Computed values

Compound & Symmetry & Case & Functional & Remark & Result \\
\hline
clean monoclinic HfO$_{2}$(001) & - & ordered monolayer of the phosphonic acid C12H27O3P (R-PO(OH)2 → RPO3H* + H*, R = dodecyl, H* on a surface anion), 3.79 molecules/nm², 1 per cell & BEEF-vdW on rev-vdW-DF2 geometries & this kind of calculation missed its lab check; such changes were mostly too negative; includes a rearrangement of the surface & change in work function on coating (the step in the vacuum level, with no band bending) -1.50 eV \\
NbC & Fm-3m & cleavage on the (110) plane, cut between atomic planes 1.58 Å apart, with Nb and C outermost on both sides & DFT-r2SCAN & r2SCAN probably overstates the clean faces' magnetism & rigid separation energy (at a rigid opening of 0.15 Å) 0.206 J/m²; rigid separation energy (at a rigid opening of 0.3 Å) 0.711 J/m²; rigid separation energy (at a rigid opening of 0.45 Å) 1.376 J/m²; rigid separation energy (at a rigid opening of 0.6 Å) 2.096 J/m²; rigid separation energy (at a rigid opening of 0.8 Å) 3.034 J/m²; rigid separation energy (at a rigid opening of 1.05 Å) 4.067 J/m² \\
(Er, F) co-doped rutile TiO$_{2}$ with 1 Er replacing Ti and 1 F replacing O in 8 formula units & - & stress-free Cm structure, most stable atomic arrangement found, ideal rutile cell setting (a ≤ b) & r²SCAN+rVV10 & not checked against measurements & lattice constant a 4.668 Å; lattice constant b 4.668 Å; lattice constant c 3.021 Å; volume per formula unit 32.89 Å³; largest deviation of a cell angle from 90° 2.4 degrees \\
wurtzite-type GaN with lanthanum substituted on 16.7% of the cation sites & - & (0001) layer biaxially strained by -2%, one quasi-random Ga$_{40}$La$_{8}$N$_{48}$ structure, one polar domain & r²SCAN+rVV10 & not checked against measurements & piezoelectric constant e33 0.64 C/m²; piezoelectric constant e31 -0.67 C/m²; piezoelectric constant e15 -0.60 C/m²; piezoelectric constant e31,f of a clamped film -0.91 C/m² \\
a-InGaZnO$_{4}$ obtained at a quenching rate of 3 K ps⁻¹ & - & Zn atom (bonded to 4 O at 1.91 to 2.04 Å), undefected host, quenched structure no. 2 & DFT-r2SCAN & such values missed their lab check; a learned potential made the glass & quadrupole coupling C_Q of ⁶⁷Zn 18.5 MHz; field-gradient asymmetry η 0.36 \\
CoSi2 & Fm-3m & free-standing 0.71 nm thick (100) film, 5 atomic layers, both faces Si-terminated, with 7.1 Cl atoms/nm² adsorbed in an ordered layer on the top face & RPBE on rescaled r²SCAN geometries & this method missed its lab check on elements' work functions & work function (mean of the top and bottom faces) 5.03 eV \\
SiH$_{2}$Cl on the (111) surface of molybdenum & - & - & rev-vdW-DF2 & - & shortest bond from adsorbate Si to surface Mo 2.46 Å; shortest bond from adsorbate H to surface Mo 1.95 Å; shortest bond from adsorbate Cl to surface Mo 2.49 Å; Si-H bond length within the adsorbate 1.63 Å; Si-Cl bond length within the adsorbate 2.41 Å \\
gadolinium and cerium co-doped monoclinic HfO$_{2}$ (P21/c) on 12.5% and 6.25% of cation sites respectively, with 3.12% of O sites vacant for charge compensation & - & zero external stress, random alloy modelled by one Hf$_{26}$Gd$_{4}$Ce$_{2}$O$_{62}$ SQS & DFT-HSE06 & - & mean static permittivity (at fixed strain) 18.0; lowest principal static permittivity (at fixed strain) 16.1; middle principal static permittivity (at fixed strain) 18.0; highest principal static permittivity (at fixed strain) 19.9 \\
the gas-phase dissociative ionization e⁻ + MgMe(OH) → Mg(OH)⁺ + CH3 + 2 e⁻ & - & - & PBE0-D3(BJ)//ωB97X-D3(BJ) & not checked against measurements & thermochemical threshold energy at 0 K 10.13 eV \\
hcp-Ru (31$\bar{4}$1) twin GB & - & - & r²SCAN + Landauer transport & this method missed its lab check & specific resistance 0.818 fΩ m²; mean electron reflection probability 54.8 %; Landauer conductance per area 0.6704 ×10¹⁵ S/m² \\
RuCpEt(CO)2 adsorbed on diamond(100)-(2×1), with one H on each dimer atom & - & associative (non-dissociative) adsorption at 0.99 nm⁻² & r²SCAN+rVV10 & not checked against measurements & adsorption energy (negative if bound) -0.60 eV \\
4H-silicon carbide & - & H$_{\mathrm{i}}$, 4H polytype, -1 charge state, defect concentration 1×10²⁰ cm⁻³, free-carrier scattering neglected, directionally averaged & HSE06 (partly with r²SCAN force constants) + T-matrix and Boltzmann transport & the same calculation in r2SCAN missed its lab check on dopants that give free carriers; the defect's scattering is probably a little low & lattice thermal conductivity at 200 K 527 W/(m K); lattice thermal conductivity at 400 K 202 W/(m K); lattice thermal conductivity at 600 K 129 W/(m K) \\
NiAs-type scandium monotelluride & - & relaxed using the r2SCAN functional & r²SCAN with spin–orbit coupling + Boltzmann transport with a constant mean free path & the same calculation in r2SCAN missed its lab check; without dispersion, so weakly bound layers or chains may lie too far apart; so anisotropic that a polycrystal's value can lie far from the mean & apparent carrier density from the size of the mean Hall coefficient at 295 K 3.40 ×10²² cm⁻³; Hall mobility at 295 K per nm of mean free path 0.920 cm²/(V s) \\
YF$_{3}$ (010) & - & reaction Y(acac)3* → Y vacancy + Y(acac)3(g) at a top Y atom (originally bonded to 8 F), in-plane supercell area: 1.66 nm2 & ωB97M-V//r²SCAN+rVV10 & not checked against measurements; a state may be metastable & desorption energy of the etch product 5.00 eV \\
SnO2 (P42/mnm) with Br on 2.08% of the O sites (1.1×10²¹ cm⁻³) & - & periodic array of neutral dopants, at the undoped r2SCAN lattice, site symmetry m, no spin-orbit coupling & LAK on r²SCAN geometries & the same calculation in HSE06 missed its lab check; another form is close in energy, and other methods may prefer it & Fermi level above the valence band edge 3.469 eV; rise of the absorption edge 1.467 eV; optical effective mass of the electrons 0.409 m_e; unscreened plasma energy 1.97 eV \\
hydroxylated monoclinic ZrO2(-111), with 4.5 bridging OH per nm² & - & reaction O-H* + AlMe2Cl → O-AlMeCl* + CH4 (first ligand exchange), 1.33 nm² cell & transition-state theory on ωB97M-V//r²SCAN+rVV10 & r2SCAN+rVV10 missed its lab check on barriers; a lower path may exist & log10 of the rate constant of crossing the barrier in s⁻¹ (from the adsorbed state, 100 °C) 3.8; log10 of the rate constant of crossing the barrier in s⁻¹ (from the adsorbed state, 200 °C) 5.8; log10 of the rate constant of crossing the barrier in s⁻¹ (from the adsorbed state, 300 °C) 7.1; log10 of the rate constant of crossing the barrier in s⁻¹ (from the adsorbed state, 400 °C) 8.0 \\
Si$_{0.5}$Ge$_{0.5}$(100)-(2×1) precovered with 1 ML Cl (one per dimer atom), after adsorptive uptake of 1.6 O/nm² & - & in-plane supercell area: 1.23 nm2 & HSE06//r²SCAN+rVV10 & a rebuilt layer, which a real surface needn't reach; one random arrangement of the alloy; r2SCAN+rVV10 missed its lab check on level shifts & highest occupied level of the slab's upper half (relative to vacuum) -6.65 eV; lowest unoccupied level of the slab's upper half (relative to vacuum) -4.78 eV \\
clean Cu(111) surface & - & reaction SiMe2(C2H4CF3)(NMe2) → C7H15F3NSi* + H* (by C-H scission; SiMe2(C2H4CF3)(NMe2) = (dimethylamino)dimethyl(3,3,3-trifluoropropyl)silane), 0.88 nm² periodic slab model & optB88-vdW//r²SCAN+rVV10 & not checked against measurements & reaction energy (from the separated reactants to the adsorbed products) -0.24 eV \\
Ir(hfac)(CO) adsorbed on Ir(111) & - & hfac: hexafluoroacetylacetonate & rev-vdW-DF2 & - & longest C-C bond length within the adsorbate 1.55 Å; longest C-F bond length within the adsorbate 1.36 Å \\
wurtzite ZnO & P63mc & vacancy of Zn, net spin 2 μB at charge 0 and 1 μB at charge -1 & DD-r²SCAN & the carrier changes its orbital on the way; from an extrapolated curve; such barriers missed their lab check, and real ones can be far lower & classical capture barrier from the configuration-coordinate curves (electron capture at charge 0) 0.30 eV \\
layered Ruddlesden-Popper perovskite Ca$_{4}$Ti$_{3}$O$_{10}$ & - & stress-free, space group P21/c, the ideal Ruddlesden-Popper cell's axes a ≤ b, single domain at 0 K and fixed strain & DFT-PBEsol & the same calculation in r2SCAN+rVV10 missed its lab check; the Ruddlesden-Popper cell can't hold tilts that may lower it & lowest principal static permittivity 34.6; middle principal static permittivity 183; highest principal static permittivity 263 \\
gaseous Zr(NMe2)2(OH) & - & name: bis(dimethylamido)(hydroxo)zirconium & ωB97M-V without VV10//ωB97X-D3(BJ) & - & dipole moment 0.71 D \\
CoCp(CO)2 adsorbed on α-cristobalite SiO2(101) with 4.9 single silanols per nm² & - & coverage 0.61 per nm², intact & r²SCAN+rVV10 & - & net Bader charge on the adsorbate 0.07 e; vacuum level shift on adsorption -0.54 eV \\
gas-phase dissociation Ru(EtCp)(CO)2⁺ (rearranged) → Ru(CO)2 + EtCp⁺ & - & - & ωB97M-V//ωB97X-D3(BJ) & not checked against measurements; a ground state's spin is unsure & dissociation energy at 0 K 5.56 eV \\
amorphous TiO$_{2}$ with 4.1 OH/nm² & - & reaction HfCpCl3 → Hf(C5H5)Cl2* + Cl* (HfCpCl3 = trichloro(cyclopentadienyl)hafnium), A = 1.46 nm², P = 10 Pa & transition-state theory on HSE06-D3(BJ)//r²SCAN+rVV10 & r2SCAN+rVV10 missed its lab check on sticking probabilities; one patch of a glass that a learned potential made; the saddle may be that of another motion & log10 of the rate constant of the reaction from the adsorbed state in s⁻¹ (250 °C) 9.1 \\
gaseous AlH2(CH3O) & - & p = 10 Pa, p(N$_{2}$) = 100 Pa & unimolecular rate theory on r²SCAN-D4//PBE0-D3(BJ) & the same calculation in ωB97M-V missed its lab check on main-group rates & log10 of the total one-step unimolecular decomposition rate in s⁻¹ (100 °C) -15.9; log10 of the total one-step unimolecular decomposition rate in s⁻¹ (200 °C) -9.3; log10 of the total one-step unimolecular decomposition rate in s⁻¹ (300 °C) -5.2; log10 of the total one-step unimolecular decomposition rate in s⁻¹ (400 °C) -2.4; temperature at which the total one-step unimolecular decomposition rate reaches 0.01 s⁻¹ 420 °C \\
reaction Au(NH$_{3}$)(g) + e⁻ → Au⁻(g) + NH$_{3}$⁺(g) + e⁻ & - & - & ωB97M-V//ωB97X-D3(BJ) & not checked against measurements & thermochemical threshold energy at 0 K 8.71 eV \\
gas-phase reaction Ru(C2H5)Cp(CO) + Si(OH)3(Si(OH)3) → Ru(Si(OH)3)2(C2H5)Cp(CO) & - & second reactant: a molecular model of an oxygen vacancy, which is an Si-Si bond; surface modeled: silica & r²SCAN-D4//ωB97X-D3(BJ) & not checked against measurements & activation enthalpy at 298 K (from separated reactants, singlet path) 52.2 kJ/mol \\
gas-phase dissociative electron attachment e⁻ + BCl2(NHtBu) → BCl(NHtBu)⁻ + Cl & - & - & B2GP-PLYP-D3(BJ)//ωB97X-D3(BJ) & not checked against measurements & thermochemical threshold energy at 0 K 4.49 eV \\
the gas-phase dissociative ionization e⁻ + GaF3(CO) → GaF2(CO) + F⁺ + 2 e⁻ & - & - & CCSD(T)//ωB97X-D3(BJ) & not checked against measurements & thermochemical threshold energy at 0 K 22.88 eV \\
Cu$_{3}$Al & Pmmn, orthorhombic & V$_{\mathrm{Cu}}$, the 4e Cu site, with the a axis shorter than b & RPBE + dilute-defect thermodynamics & not checked against measurements & effective formation energy at low temperature (stoichiometric crystal) 0.92 eV \\
MoSi2 & I4/mmm & dissolved Na, rich limits set by the pure elements or spontaneous vacancies, ignoring other compounds & PBEsol on r²SCAN geometries & the same calculation in r2SCAN missed its lab check; may not be converged with the cell's size; this route is in doubt & equilibrium activation energy of diffusion by Si vacancies, from its most stable site (Mo-rich) 2.73 eV; equilibrium activation energy of diffusion by Si vacancies, from its most stable site (Si-rich) 4.26 eV \\